Computed values

r2SCAN+rVV10 gives a freestanding HfO₂ membrane with (111) faces and 5 cation layers, derived from the polar oIII polymorph (Pca2_1) (c-axis polarization, 1 H₂O added to each side of the slab, in-plane cell area 45 Å²) (remark: not checked against measurements) a mean bond length ⟨d⟩ between OH and its 1 cation neighbour on the face with negative bound charge of 2.01 Å, a mean q_Bader of OH bound to 1 cation (P− surface) of -0.64 e, a mean bond length ⟨d⟩ between OH and its 2 cation neighbours on the face with negative bound charge of 2.12 Å and an average Bader charge qB of OH bridging 2 cations on the negatively polarised face of -0.67 e.
r2SCAN+rVV10 gives a substrate-free ZrO₂ film 5 cation layers thick, cut parallel to the (111) plane of the monoclinic P21/c crystal (with 1 adsorbed H₂O per face in a 49 Å² surface unit cell) (remark: not checked against measurements) an average bond length of surface OH bonded to 1 metal atom of 2.06 Å, an average q_Bader of surface OH bound to 1 cation of -0.66 e, a mean d(M–OH) for surface OH bonded to 2 cations of 2.13 Å and an average Bader charge of surface OH bonded to 2 cations of -0.68 e.
r2SCAN+rVV10 predicts that a freestanding Hf₀.₅Zr₀.₅O₂ membrane with (001) faces and 6 cation layers, derived from the antipolar orthorhombic Pbca polymorph (orientation given in the axes of a 10.0 × 5.2 × 5.1 Å cell, Hf planes alternating with Zr planes, 2 H₂O per surface, in-plane cell area 53 Å²) (remark: not checked against measurements) has an average bond length of surface OH bonded to 1 metal atom of 2.02 Å, an average q_Bader of surface OH bound to 1 cation of -0.68 e, a mean d(M–OH) for surface OH bonded to 2 cations of 2.20 Å and an average Bader charge of surface OH bonded to 2 cations of -0.69 e.